First-principles data

| compound | space group | theory | result |
|---|---|---|---|
| AgIn2AlF6 | Fm-3m | HISS | calculated E_g 4.21 eV |
| NbTiSSe₃ | P3m1 | r2SCAN+D3(BJ) | density ρ 5.288 g cm⁻³; mean NN distance 2.537 angstrom; cell parameter a 3.434 angstrom; unit-cell parameter c 12.60 angstrom; avg. NN distance at the Ti site (6 neighbors) 2.508 angstrom |